Computed values

LAK on r²SCAN geometries run on amorphous Ga-Zn oxide (Ga:Zn = 1:2), O atom (bonded to 3 Ga; 3.97 Å from the defect) at an O vacancy with one H 2.6 Å away (charge -1; as H on metal; the missing O was bonded to 4 Zn; the metals nearest to the vacant site are Zn at 1.5 Å, Zn at 1.6 Å, Zn at 1.8 Å, Zn at 2.1 Å and Zn at 3.5 Å) (remark: such values missed their lab check; a learned potential made the glass; metals trap two of the electrons, and in HSE06 such forms are almost never as stable as charge +1) finished: ¹⁷O quadrupole coupling constant (C_Q) = 4.51 MHz
B2GP-PLYP-D3(BJ)//ωB97X-D3(BJ) run on the gas-phase dissociative electron attachment e⁻ + ScPhCl2 → ScPhCl⁻ (rearranged) + Cl (remark: not checked against measurements) finished: thermochemical reaction threshold ΔE(0 K) = 4.36 eV
B3LYP-D4/C-PCM run on second transition state in the aqueous cleavage of the Si-O bond of Si(CH3)(OH)2-OSiH3 (a cluster model of a low-k organosilicate) by F⁻, no further explicit waters, etchant at 1 mol/L, associative path; at this point: Si-O breaks finished: interatomic distance r(Si-O) for the bond to the departing group = 2.443 Å, imaginary frequency (absolute value) = 140 cm⁻¹
HSE06 run on V_Ga + H near the SiO2/GaN interface (polar faces), d = 3.3 Å into GaN, interface 1: Ga-polar GaN(0001)/SiO2 (remark: one site in one model; this method missed its lab check) finished: Fermi level position above the GaN VBM where the stable charge state changes between 0 and -1 = 1.06 eV, Fermi level position above the GaN VBM where the stable charge state changes between -1 and -2 = 1.53 eV
HISS run on HfZrO4 (Pc), W on Hf's site next to interstitial H, net spin 2 μB at charge -1 and 1 μB at charge -2, in a metastable form at charge -1 finished: total mass-weighted distortion ΔQ (-1/-2) = 4.65 amu^½ Å, maximum atomic displacement between charge states -1 and -2 = 0.56 Å
PBEsol (partly with r²SCAN force constants) + T-matrix and Boltzmann transport run on α-aluminum(III) oxide (R-3c, No. 167), Fe interstitial, neutral charge state, spin moment 2 μ_B, defect density 1×10²⁰ cm⁻³ (remark: the same calculation in r2SCAN missed its lab check; leaves out scattering by the defect's spin or reorientation; may not be converged in the phonon mesh) finished: lattice thermal conductivity perpendicular to the c axis at 300 K = 23.9 W/m·K, κ_L ∥ c at 300 K = 25.2 W/m·K
optB86b-vdW run on a bilayer of PtSSe (S-Pt-Se from the bottom) sliding from AbC AcB to AbC BaC stacking, sites lettered from the bottom, anions in capitals (remark: not checked against measurements) finished: a (fixed at the monolayer value) = 3.625 Å, shift in the vacuum electrostatic potential step, Δ(V_above − V_below) = -186.3 mV, out-of-plane 2D switchable polarisation (magnitude of ΔP_z/2) = 0.825 pC/m
r²SCAN+rVV10//rev-vdW-DF2 run on AlClF adsorbed on Al-terminated Ni2Al3(10-11) (remark: the same calculation in rev-vdW-DF2 missed its lab check) finished: ΔE_f [Al(s), HCl(g), HF(g), H2(g) reference] = -3.73 eV
ωB97M-V//ωB97X-D3(BJ) run on gas-phase dissociative ionization e⁻ + Pt(CO)3(SMe2) → Pt(CO)2(SMe2)⁺ + CO + 2 e⁻ (remark: not checked against measurements) finished: thermochemical reaction threshold ΔE(0 K) = 7.93 eV
HSE06 on r²SCAN+rVV10 geometries run on h-BN-like ZnO with 16.7% Co substitution on the cation sublattice, layers constrained to be planar, zero pressure, one Zn40Co8O48 SQS (remark: this method missed its lab check; a structure has almost no gap, so the k-mesh may be too coarse) finished: calculated VBM–CBM gap (counting any defect levels) = 2.07 eV
ωB97X-D3(BJ) run on transition state of the gas-phase protolysis SiCl2(CH3)(N(CH3)2) + HCl → SiCl3N(CH3)2 + CH4, singlet reaction channel finished: length of the forming H–C bond = 1.23 Å, Mayer bond index for the forming H-C bond = 0.52
r²SCAN+rVV10 with HSE06 band edges run on wurtzite cadmium monosulfide (P63mc, No. 186), Pb at the Cd position, dopant-favourable growth limit, (Δμ_Pb, Δμ_Cd) = (-1.34, -1.57) eV with respect to the elements (remark: not checked against measurements) finished: energy of formation for net charge +2 with the electron chemical potential at the VBM = -0.38 eV, energy of formation for net charge +1 with the electron chemical potential at the VBM = -0.01 eV, energy of formation for net charge 0 with the electron chemical potential at the VBM = 0.84 eV, formation energy for E_F in the middle of the band gap = 0.84 eV
r²SCAN+rVV10 run on Si(100)-(2×1), with one H on each dimer atom, reaction Si-H* + Zr(MeCp)2Me(OMe) → Si-Zr(MeCp)2(OMe)* + CH4 (ligand exchange on a hydrogen-ended surface), 1.18 nm² cell (remark: not checked against measurements; crowded by its periodic images) finished: E(TS) − E(adsorbed reactants) = 1.22 eV, barrier height measured from the separated reactants = 0.56 eV, ΔE‡_rev (adsorbed products → TS) = 1.52 eV, overall E_a (max. rise from any state to a later state, incl. desorption) = 1.22 eV
optB88-vdW//rev-vdW-DF2 run on reaction SiCl4* → SiCl3* + Cl* on Si-terminated PtSi(011) (axes b < a < c) precovered with 10.1 Pt per nm², 1.58 nm² of surface per periodic cell (remark: not checked against measurements; the surface itself rearranges; an adsorbed state may be short-lived) finished: reaction energy at infinite separation of the adsorbed species = -1.69 eV
LAK on r²SCAN geometries run on amorphous indium gallium zinc oxide with an atomic ratio of In:Ga:Zn = 10:1:1, O atom (bonded to 2 In and 1 Ga; 1.98 Å from the defect) at interstitial H (charge +1; as a hydroxyl; nearest metals In at 2.6 Å, Ga at 2.7 Å, In at 2.7 Å, In at 3.3 Å and In at 3.4 Å) (remark: such values missed their lab check; a learned potential made the glass; includes a lasting rearrangement of the glass) finished: ¹⁷O quadrupole coupling constant (C_Q) = 3.30 MHz
harmonic transition-state theory on RPBE//rev-vdW-DF2 run on the reaction Si2H6* → 2 SiH3* on Si-terminated tetragonal MoSi2(112) precovered with 19.4 Mo per nm², 1.24 nm² cell (remark: the surface itself rearranges; the layer rearranges into a lower form than its reference; an adsorbed state may be short-lived; it may split as it lands; the path may rise further; only an estimate, as no saddle converged; further bonds break past the saddle) finished: 200 °C forward rate constant, log10(k/s⁻¹) = 7.3, 300 °C forward rate constant, log10(k/s⁻¹) = 8.0, 400 °C forward rate constant, log10(k/s⁻¹) = 8.5